Computed values

DFT-r2SCAN gives wurtzstannite Cu2HgGeS4 an average self-force constant of Cu of 61 N/m, an average self-force constant of Hg of 66 N/m, an average self-force constant of Ge of 227 N/m and an average self-force constant of S of 144 N/m.
DFT-r2SCAN gives CaTe2O5 (space group Pbcn) an average self-force constant of Ca of 148 N/m, an average self-force constant of Te of 479 N/m and an average self-force constant of O of 205 N/m.